Task: estimate the r2SCAN+rVV10 result for a shorted capacitor of tetragonal (P4mm) PbTiO3 (001) on SrO-ended SrRuO3(001) and under Ir(001) (17 cation planes with TiO2 terminal layers, cubic perovskite SrRuO3 plus fcc Ir taking the film's in-plane lattice constant, abrupt single-domain, P down, numbering from the interface with negative polarization bound charge) (remark: not checked against measurements).
Answer: out-of-plane polar cation-anion offset in cation plane 13 0.28 Å, out-of-plane polar cation-anion offset in cation plane 14 0.35 Å, out-of-plane polar cation-anion offset in cation plane 15 0.26 Å, out-of-plane polar cation-anion offset in cation plane 16 0.31 Å and out-of-plane polar cation-anion offset in cation plane 17 0.20 Å

Q: What does r2SCAN+rVV10 give for a metal-ferroelectric-metal stack of (001)-oriented P4mm BaTiO3 and Pt(001) electrodes at zero bias (17 cation layers with TiO2 termination, fcc Pt coherently strained to the film in-plane, ideal abrupt interfaces, single domain, full Al substitution of the outermost cation plane at the top interface, polarization pointing to the top interface, plane 1 at the bottom interface) (remark: not checked against measurements)?
A: The out-of-plane polar cation-anion offset in cation plane 13 is 0.11 Å, the out-of-plane polar cation-anion offset in cation plane 14 is 0.09 Å, the out-of-plane polar cation-anion offset in cation plane 15 is 0.10 Å, the out-of-plane polar cation-anion offset in cation plane 16 is 0.10 Å and the out-of-plane polar cation-anion offset in cation plane 17 is -0.07 Å.